crystal, symmetry, case, functional, remark, result
ScInS3, Cc, "point defect P_{S} (next to 2 In and 1 Sc), 1/18 substitution", r²SCAN+D3(BJ)-ATM, -, calculated widest DOS gap near the Fermi level E_F 0.846 eV; calculated gap between the highest occupied and lowest unoccupied levels 0.752 eV
Cd2Al8As7PS2, Pm, -, HSE06, doubtful: it includes the strain energy of another functional's geometry, mixing enthalpy with respect to R3m CdAl4P4S and R3m CdAl4As4S 1.471 meV/atom
RbGaH2, Pnma, -, DD-PBE0, -, calculated widest DOS gap near the Fermi level E_F 2.565 eV; calculated gap between the highest occupied and lowest unoccupied levels 2.565 eV
La4Pd2Ag5, P2/m, -, MACE-MPA-0 (machine-learned potential), -, arithmetic mean of the Voigt and Reuss shear moduli 16.04 GPa; isotropic Young's modulus in the Voigt–Reuss–Hill (VRH) scheme 43.67 GPa; VRH Poisson's ratio 0.361; polycrystalline longitudinal sound velocity 3.086 km/s; polycrystalline transverse sound velocity 1.437 km/s; Debye temperature (elastic) 163.9 K
BaCaHgBi2, Cmc21, "(110) surface, 9.4 Å film", HSE06, -, ionisation energy 4.2 eV
HfSnS4, Imma, -, r²SCAN, -, cell volume per atom 23 A^3/atom
Ba2IrNiZn6 (10-10) surface, R-3m, 7.6-Å-thick slab, r²SCAN+rVV10, -, surface formation energy 1.1 J m⁻²
TiNb4TaC6, P1, "neutral C vacancy (next to 4 Nb and 2 Ti), 36-atom cell, from the pure elements", PBEsol, -, E_f 0.3 eV
NiZn2Al6, P31m, "point defect v_{Zn} (q = 0), periodic cell with 27 atoms", HSE06, -, density of states within about 0.4 eV of the Fermi energy 0.305 states/eV per atom
Zr3GeN2, P6_3/mmc, "point defect Mo_{Zr} (3-fold site), 1/18 substitution", r²SCAN+SOC, -, density of states within about 0.4 eV of the Fermi energy 0.344 states/eV per atom
Rb2MoO2S2, C2/c, "point defect Nb_{Mo}, 1/4 substitution", PBEsol, -, net spin magnetic moment per cell 1 Bohr magnetons; largest on-site spin moment 0.283 Bohr magnetons
SrCuSn2 (001) surface, Cmcm, 6.8-Å-thick slab, PBEsol, -, vacuum work function 4.0 eV